HSE06 on r²SCAN geometries predicts that an In atom (with a share of the trapped electrons; neighbours O at 2.02, 2.06 and 2.16 Å; nearest metal Zn at 2.70 Å; 1.62 Å from the defect) at an O vacancy (charge 0; the missing O was bonded to 1 In, 1 Ga and 1 Zn; nearest metals Ga at 1.6 Å, In at 1.6 Å, Zn at 2.0 Å, In at 3.3 Å and Zn at 3.4 Å) in amorphous InGaZnO_x (In/Ga/Zn molar ratio 2/1/2) (remark: such values missed their lab check, which had only other elements; a learned potential made the glass; the sign means little, as η is near 1) has a ¹¹⁵In NMR quadrupolar coupling parameter C_Q of 284 MHz and a η (EFG) of 0.93.